Computed values

Crystal	Symmetry	System	Theory	Ir–N separation in the most stable configuration found [Å]
Cu	Fm-3m	Ir-N pair (Ir on Cu's site and interstitial N), 108-site supercell	r2SCAN	4.07